At the DFT (r2SCAN) level, YMg₄Au₅ (P4/mmm, tetragonal) shows an ε_1 at 633 nm of -17 and an imaginary permittivity ε″ at 633 nm of 15. At the DFT (r2SCAN) level, MnRh₂As (Immm, orthorhombic) shows an ε_1 at 633 nm of 6.4 and an imaginary permittivity ε″ at 633 nm of 20. At the DFT (r2SCAN) level, Ti₃Ni₂IrAl₃ (P6̄2m, hexagonal) shows an ε_1 at 633 nm of 5.9 and an imaginary permittivity ε″ at 633 nm of 28. According to DFT (r2SCAN), Pt₃Al (I4/mcm, tetragonal) has an ε_1 at 633 nm of 11 and an imaginary permittivity ε″ at 633 nm of 29. At the DFT (r2SCAN) level, YScGa (P6̄2m, hexagonal) shows an ε_1 at 633 nm of -1.5 and an imaginary permittivity ε″ at 633 nm of 19. According to DFT (r2SCAN), Ir₃In₂S₂ (R3̄m, rhombohedral) has an ε_1 at 633 nm of 5.7 and an imaginary permittivity ε″ at 633 nm of 21. At the DFT (r2SCAN) level, ScCuZnIn (F4̄3m, cubic) shows an ε_1 at 633 nm of 6.1 and an imaginary permittivity ε″ at 633 nm of 31. According to DFT (r2SCAN), Ta₂NbW (Fm3̄m, cubic) has an ε_1 at 633 nm of -2.0 and an imaginary permittivity ε″ at 633 nm of 14.